Calculated properties

BiIn<sub>3</sub>PAs<sub>3</sub> (Amm2, No. 38) by PET-MAD-S 1.6 (machine-learned potential) => arithmetic mean of the Voigt and Reuss shear moduli 6.22 GPa, Young's modulus E in the Hill approximation 17.94 GPa, Poisson's ratio from the Hill-averaged bulk and shear moduli 0.442, longitudinal sound velocity v<sub>l</sub> (polycrystalline) 3.259 km s⁻¹, transverse acoustic velocity v<sub>T</sub> in polycrystalline form 1.050 km s⁻¹, θ<sub>D</sub> from elastic constants 114.8 K
platinum(IV) selenide (PtSe<sub>2</sub>), sheet, -2% biaxial strain in its plane by DFT (PBE) => total energy per atom referenced to zero strain 9.590 meV per atom, average in-plane stress (tensile positive) -1.928 N/m
YbPd<sub>2</sub>Pb<sub>2</sub> intermetallic (I4/mmm, No. 139) by PET-OMat-S (machine-learned potential) (remark: doubtful: it relaxed to a cell whose proportions differ from the given one's by over 8%) => ΔE<sub>f</sub> -0.20 eV/atom
GeSiCSn (Pmm2, No. 25) by PET-MAD-S 1.6 (machine-learned potential) => mean atomic volume 18.1 Å^3/atom